DFT results

Crystal & Symmetry & Functional & Result \\
\hline
MgCu$_{2}$SnTe$_{4}$ & P-42m & r2SCAN meta-GGA & DOS near E$_{F}$ (about ±0.2 eV) 0.122 states/eV per atom \\
Fr$_{2}$ZnF$_{5}$ & P4/mmm & HSE06 hybrid DFT & theoretical VBM–CBM gap 0.00 eV \\